| compound | symmetry | case | method | result |
|---|---|---|---|---|
| monoclinic Zn3HgS2Se2 | Cm | - | DFT-PBE | electron effective mass m* 0.08 m₀ |
| cubic Ti3AlGe | Pm-3m | - | WC | mean density of states in a window of roughly ±0.2 eV centred on EF 0.937 states/eV per atom |
| HfTiO4 | Pmn21 | at 10 GPa | PET-OMat-S (machine-learned potential) | cell volume per atom 11.2 A^3/atom |
| Mg3Cd2O5 | Immm | - | DFT-r2SCAN | theoretical bandgap 1.98 eV |